Simulation summary

At the SevenNet-0 (machine-learned potential) level, TiMnO4 (space group P21/c) shows a bulk modulus B0 of 166 GPa.
At the HSE12 level, HI (hydrogen iodide) (space group Fm-3m) (pressure: 1.5 GPa) shows a computed VBM–CBM gap of 0.00 eV.
At the r²SCAN level, Li3GdSb2 (space group P-3m1) (on the lattice of Li3AcSb2) shows a magnetic moment of 1.17 Bohr magnetons per atom.
At the PBEsol+SOC level, UIrGa5 (space group P4/mmm) (+0.5% [100] uniaxial strain) shows a density of states N(E) averaged over approximately EF ± 0.2 eV of 0.666 states/eV per atom.
At the rVV10 level, ordered PbS0.5Se0.5 (space group R3m) shows an elastic constant C13 of 22.17 GPa, an elastic constant C33 of 53.04 GPa, an elastic constant C44 of 14.15 GPa and a Poisson's ratio (Voigt–Reuss–Hill average) of 0.327.
According to PET-OMat-S (machine-learned potential), Sn3In6Te11Se (space group Cm) (remark: doubtful: it includes the strain energy of another functional's geometry) has a heat of formation of -0.28 eV per atom.
According to r²SCAN, AuCo2InSn4 (space group P-3m1) has a mean atomic volume of 20.3 Å³ per atom.
At the GGA-PBEsol level, ordered ZnS0.75Te0.25 (space group R3m) (pressure: 4 GPa) shows a computed minimum direct energy gap of 0.274 eV.